| compound | symmetry | case | functional | remark | result |
|---|---|---|---|---|---|
| monoclinic Pd2Au6Al | C2/m | (100) surface plane, 14.1 Å thick | vdW-DF3-opt2 | - | electronic density of states near the Fermi level (within about 0.2 eV) 0.341 states/eV per atom |
| monoclinic Ti2V3C4 | C2/m | (001) surface plane, 6.3 Å thick | vdW-DF3-opt1 | - | electronic density of states near the Fermi level (within about 0.2 eV) 0.770 states/eV per atom |
| CaRhNiSi2 | I-4m2 | (100) surface, 7.9 Å film | MS-B86bl | - | electronic density of states near the Fermi level (within about 0.2 eV) 0.646 states/eV per atom |
| tetragonal Pt3AuZn2 | P4/mmm | (110) surface plane, 4.0 Å thick | HSE06 | - | electronic density of states near the Fermi level (within about 0.2 eV) 0.308 states/eV per atom |
| L12 Pd3Ag | - | (111) surface plane, 11.3 Å thick | rVV10 | doubtful | electronic density of states near the Fermi level (within about 0.2 eV) 1.200 states/eV per atom |
| tetragonal Y5Pd4Ga | P4/mmm | - | PBEsol | - | electronic density of states near the Fermi level (within about 0.2 eV) 0.599 states/eV per atom; Hill shear modulus 34.68 GPa; Young's modulus E in the Hill approximation 92.53 GPa; elastic stiffness c11 143.3 GPa; elastic stiffness c12 65.46 GPa; elastic stiffness c13 74.09 GPa |
| tetragonal ScHfIr2 | P4/mmm | - | HSE06 | - | electronic density of states near the Fermi level (within about 0.2 eV) 0.262 states/eV per atom; average Fermi velocity 7.803 10⁵ m/s |
| rhombohedral Mg4IrCu2 | R-3m | (0001) surface plane, 7.0 Å thick | HSE06 | - | electronic density of states near the Fermi level (within about 0.2 eV) 0.551 states/eV per atom |